compound, system, functional, remark, result
reaction Hf(NH3)CpCl3* → HfCpCl3* + NH3* on Hf/N-terminated HfN(100), -, harmonic transition-state theory on optB88-vdW//rev-vdW-DF2, "the same calculation in rev-vdW-DF2 missed its lab check on barriers; the barrier may be far too high, as the path may not begin at the reactant's lowest pose", "log10(k_rev/s⁻¹) at 300 °C, per site at unit coverages 3.4"
glassy In2O3, "O atom (bonded to 4 In; 2.63 Å from the defect) at an O vacancy holding one H (charge +1; as H on metal; the missing O was bonded to 4 In; nearest metals In at 2.3 Å, In at 2.4 Å, In at 2.5 Å, In at 2.6 Å and In at 3.5 Å)", DFT-r2SCAN, "not checked against measurements; a learned potential made the glass; without the cell's charged background, about 0.2 eV higher per unit of positive charge; with the core hole its sign may differ", "initial-state O 1s core-level binding energy shift relative to the O average in the defect-free film 0.22 eV; O 1s binding energy shift without final-state effects, relative to the same atom in the absence of the defect 0.38 eV"
bare Cu(110), "ordered monolayer of the amine C18H39N (R-NH2 → RNH2*, R = octadecyl), 5.58 molecules per nm², 1 per cell", rev-vdW-DF2, this kind of calculation missed its lab check, "ML thickness (top atom of uncoated substrate to top atom of film, leaving out H) 23.6 Å"
amorphous In-Ga-Zn oxide (In:Ga:Zn = 4:1:1), "O atom (bonded to 3 In and 1 Zn; 2.85 Å from the defect) at an O vacancy holding one H (charge -1; as H on metal; the missing O was bonded to 4 In; nearest metals In at 1.9 Å, In at 1.9 Å, In at 2.2 Å, In at 2.7 Å and In at 3.9 Å)", DFT-r2SCAN, "such values missed their lab check; a learned potential made the glass; it may ionize in a larger cell; metals trap two of the electrons, and in HSE06 such forms are almost never as stable as charge +1", C_Q(¹⁷O) 2.69 MHz; asymmetry parameter of the nuclear quadrupole interaction 0.43
hydrogen loss from adsorbed cyclo[CH2CH2CH2CH2CH2] forming cyclo[CH2CH2CH2CH2CH]* and H* on Al/Cu-terminated θ-CuAl2(101), -, rev-vdW-DF2, -, "carbon-hydrogen distance in the activated complex (bond being broken) 1.68 Å; abs(ν_imag) at the TS, rigid slab 809 cm^-1; total net Bader charge of the adsorbed species in the TS geometry -0.58 e; zero-point energy correction to the forward activation energy -0.18 eV"
third transition state in the aqueous cleavage of the Si-O bond of Si(OH)3-OB(OH)2 (a cluster model of borosilicate glass) by H3PO4 with H3O⁺, "3 further explicit waters, etchant at 1 mol/L, its parts already together, associative path; at this point: Si-O breaks", ωB97M-V/SMD//B3LYP-D4, -, Si–O(leaving group) Wiberg bond index 0.17; intrinsic atomic orbital partial charge on the central silicon atom 1.92 e; IAO partial charge of the leaving oxygen atom -0.73 e
non-crystalline In-Ga oxide of metal composition In:Ga = 2:1, "O atom (bonded to 4 In; 3.98 Å from the defect) at interstitial H (charge -1; as a hydroxyl; nearest metals In at 2.5 Å, In at 2.7 Å, In at 2.7 Å, In at 2.7 Å and In at 2.8 Å)", DFT-r2SCAN, "not checked against measurements; a learned potential made the glass; metals trap two of the electrons, and in HSE06 such forms are almost never as stable as charge +1; includes a lasting rearrangement of the glass; without the cell's charged background, about 0.2 eV higher per unit of positive charge; with the core hole its sign may differ", "initial-state O 1s core-level binding energy shift relative to the O average in the defect-free film 0.34 eV; O 1s binding energy shift without final-state effects, relative to the same atom in the absence of the defect 0.20 eV"
Si on C's site near the interface of SiO2 on 4H-SiC(1-100), "0.7 Å into the 4H-SiC from interface 1, at a site bonded to 4 Si", DFT-HSE06, one site in one model, "net spin magnetic moment in charge state +2 0.00 μ_B; distance from the Si atom to its nearest bonded neighbor, O, in the +2 charge state 1.621 Å; IAO charge of the Si atom, charge state +2 0.85 e"
fully dehydroxylated α-quartz SiO2(0001) (siloxane-terminated), "band of the umbrella of CH3 bonded to Si (3 modes per cell) at the reacting site after the step SiMe3(NMe2) → SiMe3* + NMe2*, A_cell = 1.4 nm²", r2SCAN+rVV10, such values missed their lab check in r2SCAN+rVV10; the product may have lower forms, intensity-weighted band centre (harmonic) 1265 cm^-1; ν̃_harm with H replaced by ²H 1007 cm^-1
a-In–Ga–Zn–O with cation ratio In:Ga:Zn = 2:1:3, "O atom (bonded to 2 In, 1 Ga and 1 Zn at 1.87 to 2.36 Å), defect-free, melt-quenched sample 4", HSE06 on r2SCAN geometries, such values missed their lab check; a learned potential made the glass, C_Q(¹⁷O) 3.18 MHz
clean (111) surface of iridium, "band of the twist of CH2 bonded to C and Ir (mixed with the wag of CH2 bonded to C and Ir; wag of CH2 bonded to two C; one mode per cell) at the reacting site after the step Ru(EtCp)2 → C14H17Ru* + H* (Ru(EtCp)2 dissociates at a C-H bond of an ethyl's CH3), A_cell = 1.0 nm²", DFT-PBEsol, not checked against measurements; the product may have lower forms, IR band intensity per simulation cell (electric field along the surface normal) 0.6 km/mol
a-InGaZnO4 model prepared by cooling at 3 K/ps, "O atom (bonded to 3 In and 1 Ga; 3.27 Å from the defect) at interstitial H (charge +1; as a hydroxyl; nearest metals Ga at 2.4 Å, Zn at 2.5 Å, In at 2.6 Å, In at 3.1 Å and Zn at 3.1 Å)", DFT-r2SCAN, "not checked against measurements; a learned potential made the glass; without the cell's charged background, about 0.2 eV higher per unit of positive charge; with the core hole its sign may differ", "initial-state O 1s core-level binding energy shift relative to the O average in the defect-free film 0.25 eV; O 1s binding energy shift without final-state effects, relative to the same atom in the absence of the defect 0.45 eV"